| formula | space group | system | method | E_vac − E_F [eV] |
|---|---|---|---|---|
| Ru₂ErSi₂ | I4/mmm | (100) surface plane, 8.3 Å thick layer | DFT-PBEsol | 4.4 |
| FeSc₂C₂ | C2/m | (010) surface plane, 9.2 Å thick layer | r2SCAN+rVV10 | 3.9 |
| Ti2AgAl3 | P3m1 | (11-20) surface, 8.7 Å film | DFT-PBEsol | 3.8 |
| BiHf₄AsP₂ | P6̄m2 | (112̄0) surface plane, 5.6 Å thick layer | DFT (r2SCAN) | 4.1 |
| InFeZr₂ | - | (110) film, around 9 Å in thickness, indices relative to the ordered structure's axes | DFT-PBEsol | 4.1 |
| AlGa₂Ni₂ | - | (11-20) film, ~8 Å thick, indexed on the ordered crystal's axes, outermost Al replaced by In | HISS | 4.7 |
| Au₂Ho | I4/mmm | (001) surface plane, 4.5 Å thick layer | DFT (r2SCAN) | 4.3 |
| TiMoSn | I4/mmm | (110) surface, 8.9 Å film | SCAN+rVV10 | 4.6 |